Calculated properties

monoclinic O2Zr, interstitial O (O_{i}), charge -1, spin 1/2, about C1 symmetry, nucleus: Zr with 7 O at 2.06 to 2.29 Å, 3.19 Å from the atom with the most spin by DD-PBE0 on HSE06 geometries (remark: this charge is never the stable one; the sign means little, as η is near 1) → quadrupolar coupling constant of ⁹¹Zr -20.9 MHz
HfZrO4 [Pc], F on O's site next to a vacancy of O, polar orthorhombic phase, Hf and Zr in alternate (001) planes, charge 0, spin 1/2, on the O site with 2 Hf and 1 Zr at a mean 2.11 Å and the O site with 2 Hf and 2 Zr at a mean 2.19 Å, about C1 symmetry, nucleus: Zr with 6 O at 2.07 to 2.25 Å, with the most spin by r2SCAN on HSE06 geometries (remark: not checked against measurements) → quadrupolar coupling constant of ⁹¹Zr -26.1 MHz